Calculated properties

- Sn$_2$GeSSe$_5$ (Cm): HSE06+D3(BJ) (remark: doubtful: it includes the strain energy of another functional's geometry) ΔH$_{mix}$ relative to Sn$_3$SSe$_5$ (P31m) and Ge$_3$SSe$_5$ (P31m) 14.59 meV/atom